DFT results

formula & case & functional & remark & dissociation energy at 0 K [eV] \\
\hline
gas-phase dissociation ZrCl2(NMe2)⁺ → ZrCl2⁺ + NMe2 & - & ωB97M-V//ωB97X-D3(BJ) & not checked against measurements & 4.47 \\
the gas-phase dissociation SeH(OtBu)⁺ → Se(OtBu) + H⁺ & - & ωB97M-V//ωB97X-D3(BJ) & not checked against measurements; the ion is at best metastable & 8.10 \\
gas-phase dissociation iPrOH⁺ → iPr⁺ + OH & parent molecule: isopropanol & ωB97M-V//ωB97X-D3(BJ) & not checked against measurements & 1.41 \\
the gas-phase dissociation RuOBr⁻ → RuO⁻ + Br & - & ωB97M-V//ωB97X-D3(BJ) & not checked against measurements & 4.31 \\
the gas-phase dissociation ReH⁺ → Re + H⁺ & - & ωB97M-V//ωB97X-D3(BJ) & not checked against measurements & 7.94 \\
the gas-phase dissociation Se(OH)(OMe)⁺ → Se(OH)⁺ + OCH3 & - & ωB97M-V//ωB97X-D3(BJ) & not checked against measurements & 3.04 \\
gas-phase dissociation SiH3(iPr-amd)⁺ (rearranged) → SiH2(iPr-amd)⁺ + H & iPr-amd: N,N'-diisopropylacetamidinato & ωB97M-V//ωB97X-D3(BJ) & not checked against measurements & 0.77 \\
Zr(SH)⁺(g) → Zr(g) + SH⁺(g) & - & ωB97M-V//ωB97X-D3(BJ) & not checked against measurements; an atom's spin-orbit lowering may be too small & 7.50 \\
bond cleavage in gaseous Ru(O)H$_2$⁻ yielding RuH$_2$⁻ and a neutral O atom & - & ωB97M-V//ωB97X-D3(BJ) & not checked against measurements & 5.53 \\
gas-phase dissociation SnCl2(NEtMe)⁺ → SnCl(NEtMe)⁺ + Cl & - & ωB97M-V//ωB97X-D3(BJ) & not checked against measurements; the ion is at best metastable & 2.10 \\
bond cleavage in gaseous RuI(CO)$_4$⁻ yielding Ru(CO)$_4$⁻ and a neutral I atom & - & ωB97M-V//ωB97X-D3(BJ) & not checked against measurements & 2.93 \\
TaOF⁻(g) → TaF(g) + O⁻(g) & - & ωB97M-V//ωB97X-D3(BJ) & not checked against measurements & 7.87 \\
gas-phase dissociation MgH(OiPr)⁻ → MgH + OiPr⁻ & - & ωB97M-V//ωB97X-D3(BJ) & not checked against measurements & 2.63 \\
SiClBr⁺ + Br dissociation pathway of isolated SiClBr$_2$⁺ & - & ωB97M-V//ωB97X-D3(BJ) & not checked against measurements & 3.80 \\
gas-phase dissociation ZnH(NMe2)⁺ → Zn(NMe2) + H⁺ & - & ωB97M-V//ωB97X-D3(BJ) & not checked against measurements & 9.43 \\
the gas-phase dissociation ZnMe⁺ → Zn⁺ + CH3 & - & ωB97M-V//ωB97X-D3(BJ) & not checked against measurements & 2.83 \\
gas-phase dissociation TaCl4(NEtMe)⁺ → TaCl3(NEtMe)⁺ + Cl & - & ωB97M-V//ωB97X-D3(BJ) & not checked against measurements; the ion is at best metastable & 1.71 \\
P(NH$_2$)$_2$⁺ formation via neutral loss of NH$_2$ from P(NH$_2$)$_3$⁺ in the gas phase & - & ωB97M-V//ωB97X-D3(BJ) & not checked against measurements & 1.93 \\
gas-phase dissociation SnH2Et2⁻ → SnH2Et⁻ + C2H5 & - & ωB97M-V//ωB97X-D3(BJ) & not checked against measurements; the ion is at best metastable & 0.34 \\
Lu(OH)$_2$⁻(g) → Lu(OH)(g) + OH⁻(g) & - & ωB97M-V//ωB97X-D3(BJ) & not checked against measurements & 3.60 \\
gas-phase dissociation SiI(OMe)⁻ → Si(OMe)⁻ + I & - & ωB97M-V//ωB97X-D3(BJ) & not checked against measurements & 3.52 \\
gas-phase dissociation CF2=CFCH=CH2⁺ → CH2CCFCF2 + H⁺ & parent molecule: 1,1,2-trifluoro-1,3-butadiene & ωB97M-V//ωB97X-D3(BJ) & not checked against measurements & 9.15 \\
gas-phase dissociation NbF5(AsH3)⁺ (in loosely held pieces) → NbF4(AsH3) + F⁺ & - & ωB97M-V//ωB97X-D3(BJ) & not checked against measurements & 13.13 \\
gas-phase dissociation AlH2(NMe2)⁺ → AlH2⁺ + NMe2 & - & ωB97M-V//ωB97X-D3(BJ) & not checked against measurements & 2.98 \\